First-principles data

[PBE+U] EuCoZn12 in Fm-3c: net moment = 0.53 μB/atom
[PBE+rVV10L] TaMoIn6 in P4/mmm, +1.5% biaxial strain in the (100) plane: net moment = 0.12 μB/atom
[WC] Mn4N in Pm-3m (remark: doubtful): net moment = 0.32 μB/atom; vs experiment: saturation moment per atom 0.2 μB
[DFT (r2SCAN)] KFeCl4 in P21/c, spins ferromagnetic: net moment = 0.83 μB/atom
[DFT (r2SCAN)] Na2InMnF8 in Cmcm: net moment = 0.33 μB/atom
[DFT-PBEsol] VMnZn6 in P4/mmm, -2.4% biaxial strain in the (001) plane (remark: doubtful): net moment = 0.18 μB/atom
[PBE+D3(BJ)] Mo3ReS8 in P-6m2, -3% biaxial strain in the (0001) plane: net moment = 0.00 μB/atom
[DFT-PBEsol] V2S3Se, 2D form, +2% biaxial strain in its plane: net moment = 0.28 μB/atom